Simulation summary

Cr1 O6 Ta2 in P42/mnm
functional: r2SCAN
nearest-neighbour bond length d(Cr–O): 1.97 Å
nearest-neighbour bond length d(Ta–O): 2.00 Å

Sn2TeSe6 in C2/m
functional: r²SCAN+rVV10
nearest-neighbour bond length d(Sn–Se): 2.71 Å
nearest-neighbour bond length d(Te–Se): 2.80 Å

H1 In1 Se2 in Pc
functional: r²SCAN+rVV10
nearest-neighbour bond length d(H–Se): 1.48 Å
nearest-neighbour bond length d(In–Se): 2.53 Å

Tl2SrTiS4 in Pmn21
functional: r²SCAN+rVV10
nearest-neighbour bond length d(Ti–S): 2.27 Å
nearest-neighbour bond length d(Tl–S): 2.82 Å
nearest-neighbour bond length d(Sr–S): 2.88 Å

Nb1 O1 in Pm-3m
functional: r2SCAN
nearest-neighbour bond length d(Nb–O): 2.11 Å

Ba2Ag in Pnma
functional: r²SCAN+rVV10
distance between nearest silver atoms: 2.92 Å
nearest-neighbour bond length d(Ba–Ag): 3.43 Å

γ-Ba4Ta2O9 in P63/m
functional: r2SCAN
nearest-neighbour bond length d(Ta–O): 1.89 Å
nearest-neighbour bond length d(Ba–O): 2.63 Å

ordered ZnSe0.8S0.2 in R3m
functional: r2SCAN
nearest-neighbour bond length d(Zn–S): 2.33 Å
nearest-neighbour bond length d(Zn–Se): 2.44 Å